Relaxed structures from a DFT study of these cases:
- N on O's site with added F near the interface of amorphous HfO2 on amorphous In2O3
- N on O's site near the interface of amorphous HfO2 on amorphous In2O3

They can include metastable forms and reference structures, such as a clean host or a free molecule. Learned potentials proposed many of the starting structures, and made any amorphous part.

A periodic cell (Hf40In52NO157, charge -1), relaxed in HSE06:
250
Lattice="11 0 0 0 11 0 0 0 26.2338" pbc="T T T"
O 10.874 9.5 0.037
Hf 7.718 8.123 0.241
O 9.516 7.162 0.292
O 5.79 9.465 0.293
O 10.996 4.546 0.412
Hf 5.563 5.521 0.351
O 3.865 6.467 0.535
In 9.831 0.238 0.626
O 1.051 0.854 0.577
In 1.789 5.686 0.587
O 7.739 0.848 0.737
O 2.717 3.677 0.999
O 2.743 9.709 1.106
In 5.735 0.355 1.401
In 0.766 2.904 1.431
In 4.239 8.318 1.387
O 3.789 1.29 1.612
O 6.511 7.136 1.631
O 8.653 9.328 1.697
O 9.908 1.958 1.909
In 10.73 8.329 1.919
In 7.954 2.861 2.04
O 5.578 4.626 2.124
O 1.503 7.23 2.081
In 2.115 0.164 2.456
O 6.125 2.036 2.621
In 4.207 3.088 2.701
O 1.024 4.748 2.901
O 8.314 4.735 2.95
O 0.23 10.156 3.094
O 5.666 10.224 3.244
O 1.365 1.955 3.295
In 6.605 5.908 3.433
O 4.201 7.603 3.363
In 7.492 9.22 3.366
In 10.176 5.315 3.624
O 10.06 7.416 3.738
In 2.364 6.464 3.795
In 10.289 1.44 3.934
O 8.259 2.036 4.101
O 3.498 4.533 4.171
O 7.217 7.568 4.462
O 2.695 10.579 4.499
In 6.359 0.978 4.562
O 4.375 2.044 4.639
In 1.586 3.618 4.665
O 10.447 3.416 4.756
In 4.234 9.075 4.858
O 7.927 10.467 4.944
In 0.829 9.613 5.069
O 2.255 8.05 5.3
O 6.451 5.013 5.4
In 8.345 3.561 5.574
O 1.287 5.587 5.577
In 8.997 7.498 5.627
O 10.712 0.466 5.691
O 9.267 5.471 5.686
In 4.818 3.75 5.804
In 3.231 0.898 6.114
O 5.119 10.721 6.127
O 6.707 2.397 6.214
O 1.834 2.543 6.418
O 10.382 8.882 6.452
O 4.675 7.945 6.617
In 9.014 10.525 6.674
In 2.642 6.718 6.992
In 10.789 4.946 7.057
In 6.053 6.346 7.142
O 4.212 5.233 7.207
O 7.643 7.848 7.167
O 4.234 2.368 7.437
O 9.66 3.103 7.424
In 0.358 1.56 7.532
O 1.917 10.899 7.545
In 6.014 1.353 7.837
In 5.763 9.327 7.87
O 1.609 5.006 8.147
O 7.426 10.753 8.058
O 10.155 0.074 8.388
O 10.12 6.439 8.352
O 1.689 7.663 8.539
In 2.978 3.577 8.555
O 7.303 5.116 8.587
In 0.374 9.228 8.594
O 4.727 10.93 8.929
In 8.301 7.145 9.082
O 5.995 7.625 9.069
O 1.536 2.124 9.348
In 8.732 3.468 9.355
In 2.687 0.296 9.543
O 6.634 2.349 9.566
O 9.575 8.852 9.7
In 0.753 6.037 9.755
O 10.512 4.295 9.937
In 8.661 10.777 10.021
O 4.072 4.14 10.172
In 6.058 4.441 10.157
O 1.421 9.913 10.357
O 9.316 1.777 10.614
In 5.639 0.766 10.782
O 6.676 9.957 10.778
In 0.403 2.874 11.116
O 3.603 7.332 11.103
In 5.681 7.932 11.123
O 3.68 1.075 11.23
O 7.961 7.254 11.156
O 7.842 4.218 11.288
O 1.664 4.776 11.519
O 0.493 7.182 11.455
O 5.757 5.838 11.71
In 9.703 8.249 11.829
In 2.1 8.583 11.821
In 3.666 5.386 11.94
O 8.991 10.253 12.091
In 8.283 2.549 12.418
O 6.721 1.151 12.463
In 7.665 5.845 12.731
O 1.127 1.748 12.762
O 10.227 3.674 12.843
In 3.184 2.097 12.948
In 0.24 5.515 12.985
O 4.416 3.687 13.114
O 5.931 8.528 13.134
In 7.098 10.216 13.182
O 9.489 6.731 13.394
O 0.087 8.983 13.379
N 3.192 9.101 13.463
In 10.15 10.769 13.743
O 9.26 1.596 14.021
O 3.975 6.068 14.145
O 7.17 3.433 14.157
O 1.483 4.107 14.293
Hf 0.163 2.664 14.539
O 3.678 1.035 14.63
O 6.719 5.968 14.582
Hf 4.489 8.092 14.643
O 8.718 9.366 14.671
In 2.234 10.405 14.679
Hf 5.382 4.306 14.801
O 0.77 6.495 14.796
O 0.527 0.564 15.127
O 6.857 0.351 15.152
Hf 10.452 7.99 15.166
Hf 2.43 5.542 15.532
Hf 7.921 2.206 15.621
O 9.675 3.606 15.655
O 6.208 8.466 15.79
O 1.147 8.914 15.762
O 3.572 3.875 15.931
Hf 4.882 0.604 16.213
O 3.8 9.798 16.153
O 5.888 2.624 16.277
O 9.168 6.514 16.267
O 3.334 7.234 16.306
Hf 7.102 6.843 16.438
Hf 8.013 10.049 16.507
O 9.134 0.791 16.565
O 0.913 2.47 16.581
O 5.672 5.363 16.705
O 9.961 9.287 16.899
Hf 9.375 4.728 17.266
Hf 2.295 8.61 17.341
Hf 0.093 0.817 17.388
O 1.76 5.089 17.393
O 8.022 3.232 17.478
O 6.237 10.735 17.512
Hf 2.566 3.152 17.642
O 3.64 1.189 17.661
O 7.76 8.363 17.795
Hf 6.222 3.993 17.994
O 1.442 10.439 17.958
O 0.669 7.515 18.133
O 7.617 5.612 18.252
O 4.387 3.462 18.571
O 10.603 4.471 18.772
Hf 9.928 8.617 18.826
O 8.474 10.371 18.83
O 10.07 1.57 19.035
O 1.483 1.716 18.953
Hf 6.56 9.678 19.145
O 3.157 9.069 19.209
Hf 1.202 5.856 19.344
Hf 2.899 0.178 19.385
O 5.809 7.852 19.41
O 2.12 3.917 19.648
O 3.135 6.285 19.609
O 9.038 7.196 19.913
O 4.951 10.727 19.94
Hf 0.228 2.954 20.126
O 6.124 4.463 20.095
Hf 7.13 6.4 20.209
O 10.479 9.905 20.277
Hf 8.952 0.586 20.431
Hf 4.075 3.68 20.532
Hf 4.003 7.699 20.52
O 7.207 1.793 20.624
O 0.474 7.438 20.647
O 3.654 1.712 20.806
O 7.184 10.241 21.076
O 0.266 4.919 21.184
O 1.913 10.76 21.235
O 9.597 2.465 21.344
O 8.409 5.138 21.304
Hf 5.624 0.776 21.544
O 5.463 6.656 21.515
Hf 0.831 9.102 21.745
Hf 7.423 3.495 21.842
Hf 9.891 6.533 21.84
O 1.091 2.479 22
O 3.189 4.716 22
O 7.792 7.586 22.021
O 2.763 8.083 22.062
O 5.365 2.853 22.157
O 9.324 0.112 22.388
O 10.002 8.512 22.659
Hf 2.482 1.081 22.819
O 4.26 10.942 22.753
Hf 8.041 9.551 22.899
Hf 1.312 4.454 23.009
O 6.441 4.788 23.21
O 0.669 6.468 23.186
Hf 10.237 1.779 23.278
Hf 6.444 6.813 23.374
O 6.785 0.309 23.541
O 8.209 2.758 23.508
Hf 4.424 4.402 23.637
O 6.145 8.841 23.646
O 0.83 0.597 23.831
O 3.007 2.821 23.835
O 1.128 9.031 23.846
O 9.258 6.253 23.926
O 10.758 3.643 24.002
O 4.533 6.444 23.977
Hf 2.595 7.311 24.018
O 2.488 5.223 24.506
Hf 5.02 10.307 24.554
Hf 10.46 7.859 24.702
O 8.57 8.995 24.815
O 3.15 0.452 24.885
O 3.493 8.931 24.923
O 9.376 1.112 25.02
Hf 7.451 1.75 25.103
In 9.425 4.709 25.325
O 6.872 6.567 25.41
O 4.984 3.903 25.531
Hf 1.761 10.134 25.543
O 5.497 1.129 25.602
O 1.249 7.327 25.612
In 3.567 2.254 25.892
O 7.883 3.561 26.185

A periodic cell (FHf40In52NO157, charge -2), relaxed in r2SCAN:
251
Lattice="11 0 0 0 11 0 0 0 26.2338" pbc="T T T"
O 10.913 9.485 0.051
Hf 5.38 5.545 0.22
Hf 7.749 8.204 0.24
O 5.858 9.525 0.229
O 0.038 4.546 0.259
O 9.519 7.174 0.279
In 9.826 0.236 0.586
O 1.1 0.831 0.558
O 3.784 6.592 0.647
O 7.731 0.89 0.706
In 1.7 5.762 0.835
O 2.757 3.717 0.989
O 2.802 9.668 1.159
In 5.752 0.417 1.37
In 0.763 2.916 1.379
O 3.795 1.301 1.588
In 4.424 8.402 1.555
O 8.713 9.445 1.658
O 9.918 1.971 1.829
O 6.561 7.492 1.839
In 7.98 2.926 2.009
O 5.569 4.785 2.041
In 10.692 8.458 2.025
O 1.378 7.288 2.331
In 2.163 0.17 2.483
O 6.106 2.149 2.56
In 4.194 3.189 2.642
O 0.942 4.687 2.72
O 8.326 4.772 3.015
O 0.259 10.227 3.21
O 5.672 10.216 3.153
O 1.373 1.959 3.277
In 7.491 9.113 3.324
In 6.627 5.991 3.429
O 4.215 7.678 3.526
In 10.237 5.421 3.701
O 9.714 7.499 3.664
In 10.283 1.381 3.859
O 8.256 2.002 4.005
In 2.411 6.604 4.006
O 3.429 4.661 4.16
In 6.374 1.019 4.491
O 4.319 2.184 4.55
O 2.771 10.604 4.506
In 1.535 3.648 4.591
O 10.395 3.401 4.661
O 7.026 7.634 4.672
O 7.998 10.445 4.832
In 4.391 9.187 4.987
O 0.94 5.633 5.294
In 0.963 9.76 5.273
O 6.462 5.065 5.353
In 8.363 3.599 5.468
O 2.331 8.102 5.559
O 10.716 0.545 5.701
In 4.802 3.873 5.747
In 8.95 7.581 5.67
O 9.2 5.537 5.76
O 5.184 10.943 5.994
In 3.278 1.021 6.083
O 6.721 2.48 6.117
O 1.826 2.666 6.427
O 10.415 8.913 6.475
In 9.013 10.576 6.609
O 4.776 8.2 6.846
In 10.79 5.033 7.073
O 4.3 5.42 7.148
In 6.155 6.464 7.058
In 2.918 7.012 7.309
O 7.702 7.962 7.31
O 4.268 2.534 7.357
O 9.687 3.121 7.366
O 1.927 10.916 7.429
In 0.342 1.598 7.511
In 6.037 1.457 7.759
O 1.704 5.185 8.039
O 7.464 10.888 7.955
In 5.929 9.371 8.285
O 10.162 0.067 8.379
O 10.238 6.593 8.378
In 2.906 3.579 8.506
O 7.395 5.117 8.534
In 0.257 9.165 8.627
O 4.693 0.131 8.774
O 1.803 7.816 8.806
In 8.329 7.074 9.161
O 5.976 7.423 9.152
O 1.513 2.111 9.307
In 8.71 3.427 9.287
In 2.658 0.211 9.538
O 6.688 2.38 9.536
O 10.532 4.293 9.784
In 0.836 6.026 9.789
O 9.52 8.841 9.755
In 8.648 10.8 9.968
O 4.073 4.143 10.085
In 6.068 4.486 10.077
O 6.702 9.917 10.336
O 1.219 10.012 10.437
O 9.36 1.759 10.631
F 4.06 9.569 10.702
In 5.522 0.632 10.753
In 0.336 2.851 11.053
O 3.476 7.056 11.101
O 3.595 1.231 11.17
O 7.939 7.226 11.216
In 5.52 7.848 11.151
O 7.865 4.198 11.251
O 1.618 4.636 11.487
O 0.49 7.145 11.496
In 2.195 8.58 11.67
O 5.739 5.749 11.762
In 3.647 5.194 11.948
In 9.69 8.223 11.857
O 8.938 10.234 12.081
O 6.705 0.984 12.383
In 8.202 2.494 12.381
O 0.951 1.568 12.717
In 7.672 5.779 12.739
O 10.209 3.644 12.827
In 3.063 2.039 12.979
In 0.227 5.484 12.977
O 4.393 3.57 13.144
O 5.896 8.552 13.101
In 7.185 10.156 13.347
In 10.484 10.994 13.252
O 9.486 6.709 13.433
O 0.034 9.024 13.405
N 3.104 8.931 13.498
O 9.229 1.533 13.986
O 7.139 3.398 14.105
O 1.517 3.97 14.24
O 3.982 5.966 14.17
O 3.635 0.95 14.618
Hf 0.093 2.639 14.582
O 6.725 5.941 14.593
Hf 4.465 7.991 14.627
In 2.196 10.295 14.704
Hf 5.351 4.272 14.806
O 0.74 6.426 14.799
O 8.614 9.189 14.773
O 0.505 0.527 15.111
Hf 10.41 8.015 15.143
O 6.846 0.345 15.165
Hf 2.394 5.493 15.536
Hf 7.9 2.198 15.603
O 9.641 3.628 15.627
O 6.104 8.414 15.829
O 1.135 8.816 15.806
O 3.544 3.818 15.939
Hf 4.846 0.549 16.213
O 3.761 9.755 16.192
O 5.876 2.61 16.261
O 9.196 6.527 16.302
O 3.313 7.161 16.313
Hf 7.101 6.842 16.422
Hf 8.039 10.068 16.526
O 9.106 0.831 16.576
O 0.853 2.435 16.602
O 5.655 5.356 16.708
O 10.019 9.422 16.945
Hf 9.37 4.734 17.279
Hf 0.068 0.716 17.36
O 1.726 5.052 17.396
Hf 2.307 8.542 17.379
O 8.013 3.231 17.464
O 6.214 10.699 17.504
Hf 2.539 3.101 17.641
O 3.632 1.165 17.656
O 7.79 8.356 17.782
Hf 6.212 3.987 17.989
O 1.478 10.386 17.956
O 0.655 7.489 18.191
O 7.614 5.608 18.255
O 4.374 3.441 18.553
O 10.583 4.444 18.793
Hf 9.922 8.603 18.818
O 8.441 10.368 18.834
O 10.072 1.516 19.02
O 1.48 1.657 18.96
Hf 6.541 9.646 19.141
O 3.156 9 19.268
Hf 2.892 0.127 19.388
Hf 1.194 5.822 19.381
O 5.809 7.808 19.438
O 2.106 3.873 19.642
O 3.147 6.227 19.631
O 9.071 7.15 19.906
O 4.943 10.713 19.913
Hf 0.224 2.907 20.111
O 6.115 4.455 20.095
Hf 7.137 6.381 20.223
O 10.477 9.853 20.281
Hf 8.929 0.574 20.413
Hf 4.066 3.644 20.514
O 7.188 1.767 20.581
Hf 4.014 7.626 20.583
O 0.528 7.39 20.731
O 3.641 1.681 20.804
O 7.158 10.209 21.072
O 0.28 4.904 21.194
O 1.92 10.71 21.233
O 9.568 2.466 21.311
O 8.412 5.118 21.317
Hf 5.611 0.747 21.535
O 5.492 6.622 21.61
Hf 7.434 3.458 21.812
Hf 0.846 9.068 21.782
Hf 9.882 6.522 21.859
O 1.079 2.443 21.983
O 3.194 4.699 21.972
O 7.813 7.59 21.983
O 5.366 2.829 22.146
O 2.786 7.986 22.143
O 9.314 0.098 22.359
O 10.017 8.508 22.683
O 4.255 10.883 22.728
Hf 2.473 1.037 22.82
Hf 8.044 9.539 22.887
Hf 1.301 4.432 23.02
Hf 10.232 1.754 23.248
O 6.483 4.731 23.241
O 0.53 6.395 23.321
Hf 6.609 6.738 23.448
O 6.782 0.276 23.507
O 8.203 2.715 23.467
Hf 4.437 4.378 23.594
O 6.195 8.772 23.679
O 0.808 0.551 23.792
O 2.987 2.796 23.815
O 10.709 3.632 23.943
O 9.033 6.295 23.901
O 1.168 8.976 23.887
Hf 2.655 7.275 24.12
O 4.666 6.369 24.177
O 2.541 5.213 24.437
Hf 5.055 10.277 24.542
Hf 10.48 7.85 24.739
O 8.614 9.048 24.823
O 3.144 0.403 24.862
O 3.555 8.897 24.949
O 9.368 1.095 24.984
Hf 7.436 1.76 25.084
In 9.398 4.735 25.283
O 5.482 1.141 25.541
O 4.955 3.859 25.503
O 6.872 6.581 25.567
Hf 1.819 10.066 25.608
O 1.289 7.324 25.69
In 3.523 2.223 25.875
O 7.887 3.556 26.139

A periodic cell (FHf40In52NO157, charge +3, net moment 1 μB), relaxed in r2SCAN:
251
Lattice="11 0 0 0 11 0 0 0 26.2338" pbc="T T T"
O 10.88 9.476 0.016
Hf 7.717 8.135 0.214
O 5.834 9.485 0.25
Hf 5.514 5.505 0.307
O 9.519 7.177 0.331
O 1.068 0.791 0.532
O 10.94 4.556 0.468
In 9.778 0.19 0.611
In 1.804 5.638 0.57
O 3.835 6.473 0.591
O 7.712 0.867 0.716
O 2.688 3.654 0.978
In 0.737 2.799 1.228
O 2.702 9.579 1.177
In 5.737 0.362 1.37
In 4.363 8.326 1.428
O 3.782 1.26 1.568
O 6.455 7.253 1.664
O 8.63 9.391 1.664
O 9.885 1.961 1.824
In 10.643 8.414 1.916
In 7.926 2.893 2.014
O 5.552 4.637 2.086
O 1.481 7.311 2.126
In 2.121 0.178 2.429
O 6.098 2.046 2.609
In 4.17 3.087 2.665
O 1.076 5.159 2.845
O 8.209 4.753 3.038
O 0.187 10.254 3.076
O 1.381 2.077 3.189
O 5.595 10.183 3.199
In 7.448 9.188 3.328
In 6.453 5.977 3.438
O 4.254 7.559 3.432
In 10.102 5.433 3.537
O 9.962 7.532 3.722
In 10.307 1.483 3.844
In 2.438 6.536 3.901
O 8.271 2.036 4.064
O 3.492 4.557 4.151
O 2.679 10.623 4.449
In 6.34 0.998 4.525
O 7.122 7.602 4.528
O 4.344 2.058 4.605
O 10.454 3.536 4.566
In 1.565 3.705 4.604
In 4.243 9.133 4.859
O 7.861 10.461 4.915
In 0.805 9.699 5.065
In 8.297 3.654 5.433
O 6.398 5.054 5.395
O 2.232 8.143 5.351
O 10.687 0.559 5.65
O 1.311 5.65 5.598
O 9.246 5.549 5.656
In 8.924 7.575 5.652
In 4.78 3.764 5.794
In 3.186 0.959 6.056
O 5.105 10.758 6.123
O 6.686 2.449 6.16
O 1.804 2.648 6.381
O 10.33 8.964 6.448
O 4.615 7.964 6.644
In 8.958 10.658 6.618
In 10.77 5.025 7.012
In 6.013 6.381 7.085
In 2.629 6.811 7.066
O 4.18 5.244 7.242
O 7.548 7.926 7.219
O 4.186 2.377 7.439
O 9.633 3.184 7.353
In 0.313 1.645 7.483
O 1.876 10.955 7.453
In 5.995 1.397 7.786
In 5.742 9.366 7.855
O 7.404 10.813 8.081
O 1.562 5.108 8.163
O 10.103 0.139 8.345
O 10.12 6.597 8.282
In 2.946 3.661 8.505
In 0.25 9.226 8.483
O 7.279 5.239 8.585
O 1.733 7.774 8.701
O 4.736 10.966 8.94
In 8.273 7.186 9.084
O 5.852 7.709 9.165
O 1.468 2.231 9.292
In 8.643 3.522 9.277
In 2.679 0.413 9.406
O 6.615 2.495 9.49
In 0.666 6.098 9.753
O 9.489 8.887 9.754
O 10.387 4.4 9.956
In 8.676 10.863 9.995
In 5.978 4.629 10.132
O 4.002 4.25 10.174
O 1.189 10.201 10.178
O 9.276 1.868 10.597
In 5.637 0.939 10.732
O 6.682 10.095 10.881
O 3.656 1.281 11.058
In 0.326 2.914 11.058
O 7.832 7.219 11.217
In 5.853 8.098 11.188
O 7.698 4.328 11.317
O 0.295 7.245 11.441
O 1.619 4.912 11.515
O 5.507 6.03 11.739
In 1.448 8.975 11.722
In 9.476 8.272 11.915
O 3.291 7.785 11.973
In 3.608 5.144 12.099
O 8.973 10.334 12.118
In 8.277 2.661 12.402
O 6.639 1.349 12.48
O 1.039 1.808 12.723
O 10.191 3.74 12.843
F 2.532 10.44 12.804
In 3.129 1.951 12.914
In 7.565 5.782 12.874
In 0.177 5.568 12.993
O 4.46 3.517 13.158
N 3.191 8.014 13.227
O 5.724 8.793 13.199
In 7.056 10.417 13.175
O 0.103 9.018 13.348
O 9.398 6.771 13.475
In 10.143 10.822 13.77
O 9.245 1.657 13.996
O 7.255 3.696 14.211
O 3.989 5.87 14.228
O 1.527 4.107 14.262
Hf 0.193 2.684 14.529
O 6.474 6.251 14.622
O 3.661 1.078 14.69
O 8.798 9.354 14.681
O 0.756 6.473 14.812
Hf 5.328 4.27 14.871
Hf 4.848 7.87 14.852
In 2.308 10.469 14.909
O 6.938 0.36 15.134
O 0.533 0.572 15.122
Hf 10.465 7.992 15.203
Hf 7.992 2.25 15.613
Hf 2.407 5.489 15.572
O 9.727 3.614 15.663
O 1.293 8.838 15.661
O 4.092 9.687 15.717
O 6.426 8.468 15.917
O 3.587 3.831 15.982
Hf 5.001 0.618 16.18
O 5.946 2.582 16.242
O 9.234 6.467 16.285
O 3.413 7.194 16.335
O 9.178 0.801 16.534
Hf 8.083 10.041 16.53
O 0.951 2.447 16.583
Hf 7.251 6.788 16.595
O 5.783 5.298 16.759
O 10.065 9.28 16.895
Hf 9.456 4.667 17.326
Hf 0.138 0.785 17.393
O 1.767 5.041 17.425
Hf 2.236 8.443 17.414
O 8.091 3.176 17.503
O 6.266 10.675 17.495
O 3.709 1.088 17.622
Hf 2.605 3.089 17.677
O 1.574 10.389 17.793
O 7.9 8.313 17.866
Hf 6.299 3.931 18.067
O 0.656 7.435 18.117
O 7.723 5.552 18.317
O 4.45 3.372 18.575
O 10.658 4.401 18.824
O 8.509 10.369 18.792
O 1.532 1.63 18.944
Hf 9.93 8.585 18.857
O 10.113 1.533 19.028
O 3.193 9.005 19.155
Hf 6.595 9.633 19.156
Hf 2.966 0.107 19.369
Hf 1.244 5.781 19.419
O 5.862 7.788 19.375
O 3.17 6.261 19.589
O 2.173 3.85 19.666
O 4.981 10.638 19.948
O 9.093 7.157 19.953
O 6.154 4.441 20.123
Hf 0.276 2.878 20.153
Hf 7.17 6.372 20.274
O 10.522 9.876 20.262
Hf 8.97 0.566 20.424
Hf 4.124 3.614 20.548
Hf 4.052 7.659 20.531
O 7.225 1.76 20.588
O 0.54 7.394 20.653
O 3.703 1.648 20.786
O 7.235 10.192 21.055
O 0.323 4.867 21.208
O 1.96 10.696 21.202
O 9.616 2.435 21.344
O 8.467 5.086 21.316
O 5.491 6.646 21.549
Hf 5.659 0.728 21.559
Hf 7.478 3.445 21.841
Hf 0.874 9.06 21.756
Hf 9.936 6.484 21.865
O 1.122 2.417 22.004
O 3.234 4.687 22
O 7.826 7.541 22.025
O 2.81 8.024 22.074
O 5.402 2.8 22.174
O 9.35 0.078 22.373
O 10.037 8.478 22.66
O 4.274 10.874 22.731
Hf 2.501 1.009 22.818
Hf 8.078 9.517 22.89
Hf 1.357 4.394 23.039
O 6.487 4.749 23.205
O 0.675 6.406 23.23
Hf 10.266 1.724 23.284
Hf 6.512 6.768 23.417
O 6.803 0.29 23.49
O 8.265 2.766 23.523
Hf 4.475 4.353 23.625
O 6.187 8.798 23.655
O 0.84 0.516 23.808
O 3.02 2.776 23.814
O 9.232 6.238 23.933
O 1.174 8.966 23.851
Hf 2.643 7.261 24.04
O 10.819 3.579 24.05
O 4.599 6.382 24.053
O 2.519 5.181 24.535
Hf 5.042 10.265 24.537
Hf 10.482 7.823 24.717
O 8.602 8.986 24.811
O 3.154 0.38 24.878
O 9.37 1.068 25.003
O 3.538 8.871 24.95
Hf 7.444 1.738 25.08
In 9.405 4.654 25.291
O 5.493 1.115 25.545
O 4.982 3.864 25.535
O 6.91 6.53 25.459
O 1.279 7.311 25.648
Hf 1.791 10.046 25.553
In 3.571 2.212 25.856
O 7.849 3.552 26.17

A periodic cell (FHf40In52NO157, charge +3, net moment 1 μB), relaxed in r2SCAN:
251
Lattice="11 0 0 0 11 0 0 0 26.2338" pbc="T T T"
O 10.864 9.456 0.014
Hf 7.707 8.11 0.216
Hf 5.552 5.46 0.332
O 9.514 7.146 0.316
O 5.83 9.459 0.259
O 10.959 4.533 0.445
O 1.058 0.769 0.547
In 1.822 5.606 0.518
In 9.78 0.176 0.629
O 3.86 6.422 0.572
O 7.711 0.852 0.732
O 2.694 3.625 0.979
In 0.737 2.787 1.249
O 2.698 9.553 1.182
In 5.738 0.328 1.392
In 4.352 8.284 1.401
O 3.782 1.228 1.583
O 6.458 7.193 1.649
O 8.62 9.35 1.677
O 9.881 1.947 1.852
In 10.64 8.363 1.906
In 7.92 2.871 2.031
O 5.569 4.587 2.108
O 1.466 7.22 2.091
In 2.116 0.149 2.444
O 6.101 2.005 2.638
In 4.177 3.042 2.686
O 1.067 5.085 2.847
O 8.241 4.753 2.974
O 0.179 10.214 3.046
O 1.379 2.043 3.197
O 5.596 10.162 3.236
In 6.49 5.933 3.444
O 4.245 7.534 3.406
In 7.454 9.176 3.357
In 10.11 5.404 3.563
O 10.036 7.519 3.767
In 10.302 1.476 3.876
In 2.441 6.483 3.867
O 8.26 2.035 4.098
O 3.501 4.51 4.155
O 7.17 7.557 4.511
O 2.645 10.596 4.488
In 6.331 0.973 4.568
O 4.341 2.003 4.644
O 10.467 3.506 4.617
In 1.58 3.659 4.611
In 4.212 9.096 4.846
O 7.848 10.45 4.949
In 0.754 9.613 5.016
O 2.216 8.096 5.305
O 6.402 4.999 5.403
In 8.28 3.608 5.501
O 9.223 5.507 5.63
O 1.31 5.613 5.576
O 10.703 0.518 5.659
In 8.946 7.536 5.697
In 4.781 3.71 5.817
In 3.175 0.899 6.12
O 6.68 2.386 6.232
O 5.071 10.701 6.178
O 1.819 2.598 6.385
O 10.334 8.949 6.471
O 4.589 7.912 6.62
In 8.968 10.626 6.638
In 10.764 4.979 6.97
In 2.615 6.777 7.029
In 5.995 6.34 7.11
O 4.16 5.203 7.226
O 7.52 7.909 7.194
O 9.627 3.153 7.363
In 0.335 1.636 7.5
O 4.178 2.338 7.485
O 1.882 10.933 7.596
In 5.711 9.341 7.828
In 5.977 1.38 7.896
O 1.545 5.068 8.136
O 7.401 10.786 8.124
O 10.029 6.521 8.222
O 10.12 0.157 8.35
In 2.969 3.669 8.537
In 0.326 9.311 8.53
O 7.233 5.195 8.602
O 1.685 7.753 8.628
In 8.219 7.192 9.089
O 5.872 7.699 9.122
O 4.745 10.925 9.069
O 1.502 2.22 9.325
In 8.648 3.544 9.278
In 2.667 0.389 9.573
O 6.609 2.431 9.6
In 0.616 6.114 9.664
O 9.493 8.885 9.668
In 8.682 10.884 9.942
O 10.381 4.426 9.957
O 3.989 4.325 10.188
In 5.988 4.522 10.205
O 1.225 10.107 10.379
O 9.328 1.889 10.57
In 5.615 0.828 10.895
In 0.371 2.971 11.022
In 5.635 8.03 11.141
O 3.641 1.25 11.248
O 7.797 7.332 11.213
O 6.687 10.003 11.153
O 7.793 4.372 11.29
O 0.299 7.18 11.389
O 1.605 4.825 11.534
O 3.487 7.564 11.528
In 1.796 8.648 11.721
O 5.633 5.962 11.782
In 9.542 8.298 11.813
In 3.576 5.444 12.021
O 9.187 10.406 11.967
In 8.352 2.725 12.387
O 6.741 1.429 12.494
O 1.005 1.705 12.663
In 7.551 5.864 12.829
O 10.236 3.699 12.861
In 0.127 5.564 12.912
In 3.093 2.159 13.026
F 2.529 10.16 13.025
In 10.758 0.046 13.114
O 4.419 3.712 13.145
In 7.494 10.634 13.235
N 5.082 8.82 13.29
O 0.121 8.989 13.25
O 9.389 6.801 13.416
O 5.253 10.023 13.489
O 9.25 1.537 13.936
O 7.25 3.759 14.217
O 1.581 3.931 14.254
O 3.84 6.042 14.265
Hf 0.127 2.642 14.58
O 6.415 6.313 14.591
O 8.682 9.333 14.633
O 3.64 1.102 14.724
O 0.705 6.431 14.723
Hf 5.314 4.359 14.838
O 0.48 0.55 15.047
Hf 10.446 8.079 15.066
In 2.276 10.532 15.086
O 6.947 0.438 15.168
Hf 4.652 7.77 15.216
Hf 2.293 5.426 15.547
Hf 7.974 2.289 15.57
O 9.721 3.625 15.647
O 1.308 8.755 15.61
O 3.582 3.875 15.987
O 6.318 8.466 15.968
O 3.942 9.622 15.965
Hf 5.006 0.671 16.191
O 5.915 2.636 16.218
O 9.267 6.489 16.242
Hf 7.297 6.824 16.538
Hf 8.111 10.108 16.486
O 9.15 0.876 16.565
O 0.914 2.396 16.592
O 3.309 7.056 16.558
O 5.75 5.405 16.736
O 10.084 9.363 16.84
Hf 9.462 4.702 17.315
Hf 0.067 0.77 17.409
O 1.622 4.985 17.392
Hf 2.167 8.465 17.444
O 8.057 3.242 17.453
O 6.274 10.711 17.48
O 3.712 1.131 17.631
Hf 2.578 3.085 17.679
O 1.583 10.432 17.713
O 7.918 8.353 17.804
Hf 6.266 4.001 18.021
O 0.599 7.443 18.145
O 7.72 5.605 18.272
O 4.425 3.43 18.552
Hf 9.89 8.603 18.811
O 8.509 10.385 18.789
O 10.591 4.404 18.865
O 10.09 1.541 19.046
O 1.508 1.623 18.956
Hf 6.591 9.649 19.127
O 3.116 9.02 19.189
O 5.854 7.806 19.348
Hf 2.95 0.123 19.373
Hf 1.207 5.776 19.424
O 3.136 6.259 19.582
O 2.15 3.851 19.65
O 9.073 7.192 19.942
O 4.969 10.633 19.93
O 6.156 4.452 20.087
Hf 0.257 2.878 20.165
O 10.535 9.865 20.223
Hf 7.162 6.385 20.26
Hf 8.951 0.568 20.436
Hf 4.12 3.627 20.534
Hf 4.037 7.658 20.509
O 7.217 1.758 20.594
O 0.538 7.363 20.683
O 3.708 1.656 20.756
O 7.223 10.192 21.044
O 0.314 4.857 21.218
O 1.949 10.713 21.208
O 8.457 5.093 21.295
O 9.599 2.436 21.359
Hf 5.644 0.729 21.546
O 5.484 6.648 21.517
Hf 0.866 9.058 21.737
Hf 7.474 3.449 21.838
Hf 9.923 6.486 21.864
O 1.111 2.413 22.011
O 3.217 4.672 21.994
O 7.814 7.538 22.023
O 2.808 8.031 22.058
O 5.393 2.809 22.153
O 9.348 0.066 22.372
O 10.03 8.477 22.651
O 4.265 10.888 22.734
Hf 2.479 1.006 22.834
Hf 8.064 9.512 22.89
Hf 1.342 4.387 23.042
O 6.474 4.751 23.189
O 0.667 6.402 23.239
Hf 10.248 1.722 23.298
Hf 6.487 6.769 23.405
O 6.795 0.286 23.492
O 8.24 2.756 23.526
Hf 4.465 4.346 23.62
O 6.169 8.798 23.644
O 0.825 0.525 23.829
O 3.015 2.768 23.82
O 1.17 8.974 23.836
O 9.231 6.23 23.926
O 10.796 3.58 24.045
O 4.571 6.384 23.997
Hf 2.635 7.264 24.018
O 2.512 5.176 24.536
Hf 5.033 10.262 24.536
Hf 10.48 7.817 24.705
O 8.586 8.966 24.806
O 3.143 0.366 24.888
O 9.359 1.063 25.018
O 3.536 8.859 24.95
Hf 7.435 1.731 25.092
In 9.396 4.663 25.308
O 6.894 6.518 25.439
O 4.988 3.847 25.522
O 5.49 1.093 25.564
O 1.286 7.322 25.64
Hf 1.782 10.025 25.565
In 3.574 2.194 25.864
O 7.834 3.551 26.179
